According to transition-state theory on HSE06-D3(BJ)//r2SCAN+rVV10, RuO4 adsorbed on a full inhibitor layer of 2,2,6,6-tetramethyl-3,5-heptanedione (enol) (bound by Hthd + OH* → C11H19O2* + H2O; 1.4 per nm²) on a-SiO$_2$ with a surface OH coverage of 4.1 per nm² (at a gas pressure of 10 Pa, in a 1.45 nm² simulation cell) (remark: not checked against measurements; one patch of a glass that a learned potential made; the reference layer relaxed to a lower form; the slab has a lower form; with estimated vibrations) has a log₁₀ of the equilibrium fractional surface coverage of the undissociated molecule at 250 °C, reactions excluded of -7.6. According to transition-state theory on r2SCAN+rVV10, MoO2Cl2 adsorbed on a full inhibitor layer of ethanethiol (bound by EtSH → C2H5S* + ½ H2; 5.9 per nm²) on clean Mo(110) (at a gas pressure of 10 Pa, in a 1.54 nm² simulation cell) (remark: not checked against measurements; it binds more strongly between the inhibitors; the adsorbed precursor is ionized, so this holds only at about one per cell; with estimated vibrations) has a log₁₀ of the equilibrium fractional surface coverage of the undissociated molecule at 400 °C, reactions excluded of -3.9. At the transition-state theory on r2SCAN+rVV10 level, (2,4-dimethylpentadienyl)(ethylcyclopentadienyl)ruthenium adsorbed on a full inhibitor layer of bis(dimethylamino)dimethylsilane (bound by SiMe2(NMe2)2 → SiC4H12N* + C2H6N*; 1.1 per nm²), less one molecule per cell, on bare TiN(100) (1.78 nm² cell, gas at 10 Pa) (remark: not checked against measurements; its electronic state is in doubt; with estimated vibrations) shows a log₁₀ of the equilibrium fractional surface coverage of the undissociated molecule at 250 °C, reactions excluded of -4.2. According to transition-state theory on rev-vdW-DF2//r2SCAN+rVV10, tricarbonyl(trimethylenemethane)ruthenium adsorbed on a full inhibitor layer of butylphosphonic acid (bound by BuPO3H2 → PC4H10O3* + ½ H2; 5.4 per nm²) on bare Cu(111) (1.48 nm² cell, gas at 10 Pa) (remark: not checked against measurements; with estimated vibrations) has a log₁₀ of the equilibrium fractional surface coverage of the undissociated molecule at 250 °C, reactions excluded of -11.5. According to transition-state theory on optB88-vdW//r2SCAN+rVV10, MoCl5 adsorbed on a full inhibitor layer of dichlorodimethylsilane (bound by SiMe2Cl2 → SiC2H6* + 2 Cl*; 2.0 per nm²), less one molecule per cell, on clean W(110) (at a gas pressure of 10 Pa, in a 1.48 nm² simulation cell) (remark: not checked against measurements; the inhibitors move aside, over an unknown barrier; with estimated vibrations) has a log₁₀ of the equilibrium fractional surface coverage of the undissociated molecule at 400 °C, reactions excluded of 0.0. According to transition-state theory on rev-vdW-DF2//r2SCAN+rVV10, bis(ethylcyclopentadienyl)ruthenium adsorbed on a full inhibitor layer of benzoic acid (bound by PhCOOH + NH2* → C7H5O2* + NH3; 4.3 per nm²), less one molecule per cell, on amorphous Si$_3$N$_4$ with surface densities of 4.3 NH$_2$ and 4.3 NH per nm² (at a gas pressure of 10 Pa, in a 1.16 nm² simulation cell) (remark: not checked against measurements; one patch of a glass that a learned potential made; the slab has a lower form; with estimated vibrations) has a log₁₀ of the equilibrium fractional surface coverage of the undissociated molecule at 250 °C, reactions excluded of -8.4. At the transition-state theory on rev-vdW-DF2//r2SCAN+rVV10 level, tricarbonyl(2,3-dimethylbutadiene)ruthenium adsorbed on a full inhibitor layer of 3-hexyne (bound by hexyne → C6H9* + ½ H2; 3.2 per nm²), less one molecule per cell, on clean Ru(0001) (at a gas pressure of 10 Pa, in a 1.57 nm² simulation cell) (remark: not checked against measurements; the adsorbed precursor has a lower state, perhaps behind a barrier; with estimated vibrations) shows a log₁₀ of the equilibrium fractional surface coverage of the undissociated molecule at 250 °C, reactions excluded of -11.0. According to transition-state theory on rev-vdW-DF2//r2SCAN+rVV10, butanethiol adsorbed on native-oxide model for ruthenium consisting of a disordered RuO$_2$ layer on Ru(0001) with 3.8 OH per square nanometre (at a gas pressure of 10 Pa, in a 1.57 nm² simulation cell) (remark: not checked against measurements; its electronic state is in doubt; one patch of a glass that a learned potential made) has a log₁₀ of the equilibrium fractional surface coverage of the undissociated molecule at 250 °C, reactions excluded of -1.2.